Crystal  Symmetry  Case  Theory  Result
YCoGa  Pnma  no spin  DFT (r2SCAN)  atomic volume 17.5 Å³/atom
hexagonal Li1 N3 V2  P63/mcm  -  DFT (r2SCAN)  modulus of rigidity 171 GPa; Young's modulus (Y) 417 GPa
Ni2In-type MnNiGe  -  -  DFT (r2SCAN)  atomic volume 13.1 Å³/atom
hexagonal B1 Pt2 Y1  P6222  -  DFT (r2SCAN)  atomic volume 16.3 Å³/atom